First-principles data

1. PbSe (Cmcm): r²SCAN+rVV10 energy of formation -0.64 eV/atom; vs measured: PbSe (Fm-3m): formation enthalpy -99.5 kJ/mol, or -0.516 eV/atom (298.15 K, recalculated from 473-573 K data, electrochemical cell)
2. Cd3 S1 Se2 (Immm, orthorhombic): DFT-PBEsol energy of formation -0.50 eV/atom